DFT results

Al3PAs2 in Imm2, no. 44, uniaxial [010] strain of -1% by PBE+D3 -> cell volume per atom 22.3 A^3/atom